Computed values

crystal  space group  case  theory  remark  result
Sr and Si co-doped wurtzite GaN (25% and 25% of cation sites, respectively)  -  stress-free, one quasi-random Ga24Sr12Si12N48 cell  r²SCAN  not checked against measurements  lattice constant a 3.351 Å; lattice constant c 5.278 Å
interstitial hydrogen near the interface between GeO₂ and Ge(111)  -  1.2 Å into the amorphous GeO2 from interface 1, bonded to 1 O at charge +1, bonded to 1 O at charge -1, Fermi level at the VBM of Ge, against H2 molecules  HISS  one site in one model; not checked against measurements  formation energy (charge +1) -0.29 eV
one N atom on free-standing graphene with a 21.8° tilt boundary of pentagons and heptagons  -  where it lands  RPBE-D3(0) on r²SCAN+rVV10 geometries  bonds of the sheet break open  net spin moment 1 μB
amorphous In-Ga-Zn oxide (In:Ga:Zn = 1:2:1)  -  Ga atom (neighbours O at 1.81, 1.86, 1.88 and 1.98 Å; nearest metal Ga at 2.78 Å; 2.11 Å from the defect) at an O vacancy (charge +2; the missing O was bonded to 1 In and 2 Ga; nearest metals Ga at 2.1 Å, Ga at 2.3 Å, In at 3.2 Å, In at 3.4 Å and Ga at 3.5 Å)  HSE06 ΔSCF on r²SCAN geometries  not checked against measurements; a learned potential made the glass; the structure isn't a minimum in HSE06; includes a lasting rearrangement of the glass; without the cell's charged background, about 0.2 eV higher per unit of positive charge  core-level Ga 2p binding-energy shift (relative to its element's mean in the defect-free film) 0.56 eV
C  Fd-3m  Cd on C's site, charge 0, spin 1, about C3v symmetry, nucleus: Cd with 12 C at 1.89 to 2.57 Å, part of the defect, 1.92 Å from the atom with the most spin  r²SCAN on HSE06 geometries  -  net spin on the atom (in its Voronoi cell) 0.213 electrons
amorphous In-Ga oxide (In:Ga = 1:2)  -  O atom (bonded to 1 In and 2 Ga; 3.46 Å from the defect) at an O vacancy (charge +2; the missing O was bonded to 1 In and 2 Ga; nearest metals Ga at 2.0 Å, Ga at 2.1 Å, In at 2.2 Å, Ga at 3.3 Å and Ga at 3.5 Å)  LAK on r²SCAN geometries  such values missed their lab check; a learned potential made the glass  quadrupole coupling C_Q of ¹⁷O 4.23 MHz
Cl_S-doped wurtzite CdS (P63mc, 2.78% of S sites, 5.5×10²⁰ cm⁻³)  -  periodic array of neutral dopants, at the undoped r2SCAN+rVV10 lattice, no spin-orbit coupling  HSE06 on r²SCAN geometries  not checked against measurements  number of free electrons per dopant 1; calculated band gap of the undoped host 2.215 eV
hydroxylated (101) surface of α-cristobalite SiO₂, 4.9 OH nm⁻², all single silanols  -  reaction O-SiHCl2* + OH → O-SiHCl(OH)* + Cl (ligand's substitution by a radical; following O-H* + SiHCl3 → O-SiHCl2* + HCl; the grafted Si is bonded to one O of the surface), 1.63 nm² cell  rev-vdW-DF2//r²SCAN+rVV10  not checked against measurements; an electron probably moves on adsorption; the surface has already gained unpaired spins  adsorption energy before reaction (negative if bound) -1.37 eV
Ti2AlN  P63/mmc  Cd migration by the vacancy mechanism, on Al's site, paired with a vacancy of Al  r²SCAN  not checked against measurements; activation energies built on it missed their lab check  migration barrier (within the (001) plane) 0.77 eV; top of the highest hop in which the guest moves (above the lowest guest-vacancy pair) 0.69 eV
chlorine adatom on Si-terminated TaSi₂(101̄2) bearing 7.9 preadsorbed chlorine atoms per square nanometre  -  1.53 nm² cell  optB88-vdW//rev-vdW-DF2  the same calculation in rev-vdW-DF2 missed its lab check on clean surfaces; the surface itself rearranges; the layer rearranges into a lower form than its reference; the layer has a lower arrangement that the search missed; may include a further rebuilding of the surface  adsorption energy (negative if bound) -2.84 eV; change in adsorption energy from the clean surface (positive if weaker) 0.73 eV
distorted form of the adsorbate-free c-TaN(100) surface  -  surface Ta atom (bonded to 5 N, and to S of the adsorbate; 0.5 Å below the adsorbate-free surface's top heavy atom) beside reacted SOCl2 (split into OS (on Ta) and 2 × Cl (on Ta)), coverage 0.65 per nm²  r²SCAN on r²SCAN+rVV10 geometries  the thin slab distorts; the surface is metastable, as it has a lower form; other products may be lower  Bader charge of Ta (ground state) 1.88 e; Bader charge of Ta (with the core hole, counting its charge) 1.37 e
Hf1 O2  Pca2₁, No. 29  Al_Hf–Al_Hf, charge -1, spin 1/2, about C1 symmetry, nucleus: Hf with 7 O at 2.05 to 2.31 Å, 3.56 Å from the atom with the most spin  DD-PBE0 on HSE06 geometries  this charge is never the stable one; the electron may be partly the host's own; the isotropic part lacks core polarization  isotropic ¹⁷⁷Hf hyperfine coupling a -7.54 MHz; axial ¹⁷⁷Hf hyperfine coupling b (A∥ = a + 2b) 0.45 MHz